DFT results

Q: What does DFT-r2SCAN give for La$_{6}$PtIn$_{2}$ (P$\bar{6}$2m)?
A: The formation energy from the elements is -0.61 eV atom⁻¹.

Task: estimate the DFT-r2SCAN result for La$_{3}$Co$_{7}$B$_{2}$ (C2/m).
Answer: elastic stiffness C46 -9.0 GPa

Task: estimate the DFT-r2SCAN result for Zr4InN2 (Cmcm).
Answer: ε$_{2}$^inter(3 eV) 13 and ε$_{2}$^inter(5 eV) 7.6

Task: estimate the r2SCAN+rVV10 result for SrCaI4 (P2/m).
Answer: theoretical minimum direct band gap with spin-orbit coupling 3.65 eV

Task: estimate the r2SCAN+rVV10 result for C$_{14}$H$_{14}$BrFO (P1).
Answer: density of states effective mass for electrons 7.9 m0, conduction band effective density of states N$_{c}$ at room temperature 5.5e+20 per cm³, gap to the next-higher conduction band 0.02 eV, m$_{h}$* 8.1 m0, hole DOS mass m$_{dh}$ 5.9 m0 and effective DOS N$_{v}$ (T = 300 K) 3.6e+20 per cm³

Task: estimate the DFT-r2SCAN result for Hf$_{6}$AuGa (Pm$\bar{3}$).
Answer: shear modulus G 68.9 GPa, elastic modulus (E) 174 GPa, ν 0.26, crystal density 13.8 g/cm3, bulk modulus under hydrostatic loading 123 GPa and universal elastic anisotropy index 0.42

Q: What does DFT-r2SCAN give for NaAg$_{2}$F$_{3}$ (Pmmn)?
A: The E$_{hull}$ is 10 meV atom⁻¹, the crystal binding energy relative to isolated atoms is 3.32 eV atom⁻¹ and the crystal density is 5.98 g/cm3.

Q: What does DFT-r2SCAN give for Ca12Zn6Sn (Im-3)?
A: The DOS(E$_{F}$) (with SOC) is 0.51 per eV per atom.

Q: What does DFT-r2SCAN give for HfZn12 (I4/mmm)?
A: The mean interband ε″ (800–2500 nm) is 35.

Task: estimate the DFT-r2SCAN result for Y$_{2}$InGa$_{2}$ (P4/mbm).
Answer: shear modulus G 49.9 GPa, elastic modulus (E) 122 GPa, ν 0.23, crystal density 6.27 g/cm3, bulk modulus under hydrostatic loading 74.5 GPa and universal elastic anisotropy index 0.33

Q: What does DFT-r2SCAN give for LaMgNiCd (Cmc21)?
A: The free-carrier plasma energy without interband screening is 3.35 eV, the smallest principal value of unscreened ħω_p is 2.51 eV, the position of the lowest plasmon resonance is 11.89 eV, the percentage of solar radiation absorbed by an opaque slab is 42 %, the daylight transmission at 10 nm thickness is 19 % and the energy width ΔE of the hyperbolic window is 0.00 eV.

Task: estimate the DFT-r2SCAN result for YFe2Si2B (P4/mmm).
Answer: optical reflectivity R at 450 nm 40 %, optical reflectivity R at 550 nm 43 %, optical reflectivity R at 633 nm 49 % and optical reflectivity R at 650 nm 49 %

Task: estimate the DFT-r2SCAN result for La$_{2}$IrPtC (P4/mmm).
Answer: formation energy from the elements -0.77 eV atom⁻¹

Q: What does DFT-r2SCAN give for MgPt$_{3}$Cu$_{2}$ (Cmmm)?
A: The V$_{zz}$(Mg) is -0.86 ×10²¹ V/m², the η$_{Q}$(Mg) is 0.29, the unsigned quadrupole coupling constant (QCC) of Mg is 4.15 MHz and the maximum magnesium nuclear quadrupole resonance (NQR) frequency is 1.22 MHz.

Q: What does r2SCAN+rVV10 give for C18H34B2FeN2 (P-1)?
A: The V$_{zz}$(B) is 1.96 ×10²¹ V/m², the η$_{Q}$(B) is 0.07, the unsigned quadrupole coupling constant (QCC) of B is 1.93 MHz and the maximum boron nuclear quadrupole resonance (NQR) frequency is 0.963 MHz.

Q: What does r2SCAN+rVV10 shifted to the HSE06 gap give for CsKPuBr$_{6}$ (P$\bar{3}$1c)?
A: The RI (long-wavelength limit) is 1.73, the optical dielectric constant is 3.00, the refractive index at 589 nm is 1.81, the double refraction at long wavelengths is 0.038, the birefringence at 589 nm is 0.059 and the optical absorption edge at 1 μm⁻¹ (direct transitions only) is 2.59 eV.